Computed values

* Mg2RhSi (space group P63/mmc): DFT-r2SCAN TD-DFT optical penetration depth δ_p at λ = 30.4 nm 32.1 nm, TD-DFT optical penetration depth δ_p at λ = 58.4 nm 25.6 nm, TDDFT reflectance at 30.4 nm 0.28 %, TDDFT reflectance at 58.4 nm 4.12 %
* Bi2SrSe4 (space group R-3m): AMSET without the carriers' screening of phonons (r2SCAN's bands fitted to HSE06's, with spin-orbit coupling) μ_e (AMSET, 600 K) 64 cm²/(V s), maximum n-type power factor at 600 K (AMSET) 2.4 μW/(cm K²), Seebeck coefficient calculated with AMSET at 600 K and an electron concentration of 10¹⁹ cm⁻³ -172 uV/K, ZT at optimal n-type doping (T = 600 K, assumed κ_L) 0.13, μ_e (AMSET, 600 K, second-best axis) 86 cm²/(V s), intrinsic electron–polar-phonon scattering rate at 600 K 141.4 per ps
* cubic tantalum nitride: r2SCAN+rVV10 incompressibility 361 GPa; vs observed: TaN (phase not stated): bulk modulus 288 GPa
* In4Sb3P (space group I-42m): r2SCAN+rVV10 V/N 32.2 A^3/atom
* AgMn(PO4)2 (space group P21/c), temperature: 300: Boltzmann equation in r2SCAN+U (remark: without scattering by spins) r2SCAN+U BTE lattice thermal conductivity κ_lat at 300 K, averaged over x, y and z 5.93 W/mK, r2SCAN+U phonon thermal conductivity at 300 K in the direction of poorest heat conduction 3.09 W/mK, r2SCAN+U anisotropy ratio (max/min) of the lattice thermal conductivity at 300 K 2.43
* VCo (space group Cmmm), no spin: DFT-r2SCAN enthalpy of formation -0.01 eV/atom
* Mg24Tb5 (space group I-43m): r2SCAN, with independent particles imaginary refractive index k of the film at 193 nm 1.60, film n at 193 nm 0.34
* HgLi2SiTe4 (space group I-42m): DFT-r2SCAN mass per unit volume 5.11 g/cm^3, ΔE vs. competing phases 5 meV atom⁻¹, energy of cohesion 2.71 eV/atom
* beta-ErLiO2 (0 1 1) surface: DFT-r2SCAN surface energy per unit area 0.98 J/m2
* GaCdAgTe3 (space group C222): DFT-r2SCAN mass per unit volume 5.79 g/cm^3, ΔE vs. competing phases 19 meV atom⁻¹, energy of cohesion 2.66 eV/atom
* In4Pt2Ac (space group Pnma): DFT-PBEsol magnetization M 0.00 Bohr magnetons per atom
* PbGd (2 1 1) surface (space group P4/mmm): DFT-r2SCAN work function Φ 3.19 eV